We ran DD-PBE0 on HSE06 geometries on Cl on C's site next to vanadium (V, which isn't a vacancy) on Si's site in 4H-SiC in P63mc (4H polytype, charge 0, spin 1, on the quasi-cubic site of C and the quasi-cubic site of Si, about Cs symmetry, nucleus: Si with 4 C at 1.84 to 1.93 Å, 2.7 Å from the atom with the most spin, mean of 2 alike) (remark: the isotropic part lacks core polarization) and found that its isotropic part of the ²⁹Si hyperfine tensor is -18.8 MHz and its axial spin-dipolar term b of the ²⁹Si A-tensor (A∥ = a_iso + 2b) is -0.79 MHz. We ran r2SCAN on HSE06 geometries on Al_{Si}–Se_{Si} in diamond cubic Si (charge 0, spin 1/2, about C3v symmetry, nucleus: Si with 4 Si at 2.36 Å, 3.86 Å from the atom with the most spin, mean of 3 alike) (remark: probably depends on the cell's size; the isotropic part lacks core polarization) and found that its isotropic part of the ²⁹Si hyperfine tensor is -12.2 MHz and its axial spin-dipolar term b of the ²⁹Si A-tensor (A∥ = a_iso + 2b) is -0.77 MHz.